Compound & Symmetry & Case & Theory & Remark & Result \\
\hline
amorphous Ga-Zn-O with Ga:Zn = 1:2 & - & Ga atom (bonded to 4 O at 1.79 to 1.92 Å), non-defective cell, melt-quench realization 2 & HSE06 on r2SCAN geometries & such values missed their lab check; a learned potential made the glass & ⁷¹Ga C_Q 20.2 MHz \\
regular O atom near the a-Al$_2$O$_3$/a-InGaZnO$_4$ interface & - & 3.1 Å into the amorphous Al2O3 from interface 2, total charge +1, reaction: O-H → H on another O, sought towards the channel's middle & r2SCAN & one path at one site in one model; may include a change elsewhere in the stack; an end point may not be fully relaxed; the products have a lower arrangement; not checked against measurements & reverse energy barrier 0.28 eV; reaction energy, ΔE -0.19 eV \\
theta-aluminum(III) oxide & - & vacancy–nitrogen complex (V$_{Al}$–N$_{O}$), ground-state structure at each charge state q & HSE06 & the supercell may bias an open shell's anisotropy; not checked against measurements & min eig(P$_{ij}$), elastic dipole tensor, q = -2, E$_F$ − E$_{VBM}$ = 0 (positive for expansion) -13.4 eV; second-largest principal value of the elastic dipole tensor P$_{ij}$ at q = -2 with the Fermi level at the valence band edge (positive sign for expansion) 3.5 eV; most positive principal value of the elastic dipole tensor for charge state -2, Fermi level pinned at the VBM (positive for an expansive defect) 9.5 eV \\
amorphous HfO$_2$ film surface with an areal OH density of 6.7/nm² & - & tricarbonyl(trimethylenemethane)ruthenium adsorbed on a full inhibitor layer of (dimethylamino)trimethylsilane (bound by SiMe3(NMe2) + H* → SiC3H9* + C2H7N; 2.5 per nm²), 1.19 nm² supercell & transition-state theory on ωB97M-V//r2SCAN+rVV10 & not checked against measurements; one patch of a glass that a learned potential made; with estimated vibrations & activation energy for molecular desorption from the Arrhenius equation at 250 °C 0.70 eV; log10 of the molecular desorption rate constant in s⁻¹ at 150 °C 9.2; log10 of the molecular desorption rate constant in s⁻¹ at 250 °C 10.8; log10 of the molecular desorption rate constant in s⁻¹ at 350 °C 11.9 \\
disordered RuO$_2$ adlayer on Ru(0001) with surface OH coverage of 3.8 per nm² (model of native RuOx on Ru) & - & MoCl5 adsorbed on a full inhibitor layer of acetic acid (bound by AcOH + OH* → C2H3O2* + H2O; 3.8 per nm²), less one molecule per cell,, 1.57 nm² supercell & transition-state theory on rev-vdW-DF2//r2SCAN+rVV10 & not checked against measurements; its electronic state is in doubt; one patch of a glass that a learned potential made; the reference layer relaxed to a lower form; with estimated vibrations & activation energy for molecular desorption from the Arrhenius equation at 400 °C 1.55 eV; log10 of the molecular desorption rate constant in s⁻¹ at 250 °C 4.1; log10 of the molecular desorption rate constant in s⁻¹ at 400 °C 7.4; log10 of the molecular desorption rate constant in s⁻¹ at 550 °C 9.5 \\
α-cristobalite SiO$_2$(101) slab with single (Q3) silanols at a coverage of 4.9 nm⁻² & - & C atom (in C11H13Hf; bonded to 3 H and Hf) of the adsorbed product of the step O-H* + HfCp2Me2 → O-Hf(C5H5)2Me* + CH4, θ = 0.61 nm⁻² & r2SCAN+rVV10 & the product may have lower forms & d$_{min}$(C–H) 1.09 angstrom; C-H bond length (max) 1.10 angstrom; length of the C–Hf bond 2.26 angstrom; height above the topmost non-hydrogen atom of the adsorbate-free surface 1.9 angstrom \\
a-In–Ga–Zn–O with cation ratio In:Ga:Zn = 1:4:1 & - & O atom (bonded to 1 In and 2 Ga; 3.01 Å from the defect) at an O vacancy (charge 0; the missing O was bonded to 1 In and 2 Ga; nearest metals Ga at 1.3 Å, Ga at 1.7 Å, In at 2.5 Å, Ga at 3.1 Å and Ga at 3.4 Å) & r2SCAN & such values missed their lab check; a learned potential made the glass & C_Q (e²qQ/h) of ¹⁷O 4.71 MHz; electric-field-gradient (EFG) asymmetry η 0.51 \\
reaction MoBr4* → MoBr3* + Br* on hexagonal MoSi2(10-11) & - & - & non-spin-polarized r2SCAN+rVV10//rev-vdW-DF2 & the same calculation in rev-vdW-DF2 missed its lab check; these minima needn't be the lowest & forward reaction barrier relative to the local minimum directly before the TS 0.147 eV; reverse activation energy relative to the adjacent product-side local minimum -0.019 eV \\
fluorine incorporated in place of oxygen in a low-density amorphous InGaZnO$_4$ network (mass density 5.53 g/cm³) & - & O position, pre-defect bond distances (Å): 1.82 (Zn), 1.90 (Ga), 2.21 (In), 2.49 (In), E$_C$ − E$_F$ = 0, ref. ½F$_2$ and ½O$_2$ & HSE06 (relaxed in HSE06) & a learned potential made the glass; not checked against measurements; one site in one model & E$_{form}$, charge state +1 0.02 eV \\
ditantalum silicide (Ta$_2$Si) & I4/mcm, No. 140 & 0.2 at% Si above stoichiometry & r2SCAN + transition-state theory with r2SCAN vibrations & this method missed its lab check on diffusion in compounds; a lower path may exist & Arrhenius activation energy of the c-axis mass-transport diffusion coefficient of Ta (not the tracer coefficient) at 300 °C 4.47 eV; log₁₀ of the c-axis Ta diffusivity for net mass transport (not the tracer diffusivity) in cm²/s at 100 °C -65.0; log₁₀ of the c-axis Ta diffusivity for net mass transport (not the tracer diffusivity) in cm²/s at 300 °C -44.0; log₁₀ of the c-axis Ta diffusivity for net mass transport (not the tracer diffusivity) in cm²/s at 400 °C -38.1; D$_0$,c(Ta), net-transport diffusivity, not tracer 2e-05 cm²/s; activation volume ΔV* of the net-transport diffusion coefficient of Ta along c (not the tracer coefficient) 0.99 atomic volumes \\
the gas-phase dissociative electron attachment e⁻ + AlF2Cl → AlF2⁻ + Cl & - & - & ωB97M-V//ωB97X-D3(BJ) & not checked against measurements & thermochemical threshold E$_{th}$(0 K) 2.97 eV \\
aqueous-phase ligand substitution step [MoO$_2$(O$_2$)$_2$]²⁻ + H$_2$O$_2$ ⇄ [MoO(O$_2$)$_3$]²⁻ + H$_2$O & - & ligand, in any protonation state: peroxide & r2SCAN-D4/SMD//B3LYP-D4 with no outer waters & not checked against measurements, and ωB97M-V/SMD's mean absolute error on binding constants is 8.1 log units & decimal logarithm of the equilibrium constant K at 25 °C 3.7 \\
H-terminated Ge(001)-(2×1) except at the reaction site & - & reaction SnH4(g) → SnH3* + H* (dissociative adsorption) at the two atoms of one dimer (bare Ge and bare Ge), 2.56 nm² surface cell & rev-vdW-DF2//r2SCAN+rVV10 & not checked against measurements & adsorption energy prior to reaction, negative for binding -0.45 eV; ΔE$_{rxn}$ from the separated reactants to the product -1.67 eV \\
product complex for the gas-phase abstraction reaction RuCl4 + SiH3 → RuCl3 + SiH3Cl & - & doublet & ωB97X-D3(BJ) & - & internuclear distance R(Ru–Si) of the additional bond between the two reactant fragments 2.21 angstrom; order of the additional ruthenium-silicon bond between the two reacting species from Mayer analysis 0.90; r(Ru-H) for the shorter additional inter-reactant bond 1.59 angstrom; Ru–H Mayer bond order (shorter extra bond linking the reactants) 0.61; Ru–H bond length for the longer additional bond between the two reactants 1.82 angstrom; Mayer bond order of the longer additional Ru-H bond between the two reactants 0.35 \\
ordered Hf$_{0.5}$Zr$_{0.5}$O$_2$ & P$\bar{1}$, No. 2 & aluminum at the hafnium position, atomically ordered alloy, growth limit most favourable to defect formation, aluminum and hafnium chemical potentials of -6.62 and -9.21 eV, respectively, measured from the elements & r2SCAN with HSE06 band edges & not checked against measurements & formation energy at the VBM for charge state +1 1.71 eV; formation energy at the VBM for charge state -1 3.79 eV; midgap formation energy 1.10 eV \\
AlN(0001) with a mixed 3:1 NH$_2$:NH$_3$ termination, one group on every top Al atom & - & (cyclopentadienyl)tris(dimethylamido)hafnium adsorbed, 1.00 nm² supercell & ωB97M-V//r2SCAN+rVV10 & not checked against measurements; the polar slab has an unscreened field & adsorption energy for molecular (undissociated) adsorption, negative if favourable -0.91 eV \\